Computed values

Task: estimate the optB88-vdW//rev-vdW-DF2 result for the reaction Ru(EtCp)(dmpd)* + H* → Ru(EtCp)* + Hdmpd* on Ru(10-15) (Hdmpd: 2,4-dimethyl-1,3-pentadiene, dmpd: 2,4-dimethylpentadienyl) (remark: the same calculation in rev-vdW-DF2 missed its lab check; the barrier may be far too high, as the path may not begin at the reactant's lowest pose; only an estimate, as no saddle converged).
Answer: activation barrier from the separately adsorbed reactants 1.78 eV

Q: What does optB88-vdW//rev-vdW-DF2 give for the reaction HCl* + O* → OH* + Cl* on Al/Co-terminated CoAl(110) (remark: the same calculation in rev-vdW-DF2 missed its lab check)?
A: The activation barrier from the separately adsorbed reactants is 0.01 eV.

Task: estimate the optB88-vdW//rev-vdW-DF2 result for the reaction HF* + O* → OH* + F* on Rh(211) (remark: the same calculation in rev-vdW-DF2 missed its lab check; a lower minimum lies just before the saddle; the top lies below the separated reactants or products).
Answer: activation barrier from the separately adsorbed reactants -0.10 eV

Task: estimate the rev-vdW-DF2 result for the reaction of Al(CH₃CH(CH₂)CH₃)2* with TaI₅* to form Al(CH₃CH(CH₂)CH₃)2I* and TaI₄* on Al-terminated Al₃Ta(110) (remark: this method missed its lab check; close to its periodic image, so may depend on the cell's size; a lower minimum lies just before the saddle; the top lies below the separated reactants or products).
Answer: activation barrier from the separately adsorbed reactants -0.19 eV